Simulation summary

ordered ScSi$_{1.5}$Ge$_{0.5}$ [R$\bar{3}$m]
functional: DFT-HSE06
density of states N(E) averaged over approximately E$_{F}$ ± 0.2 eV: 0.621 states/eV per atom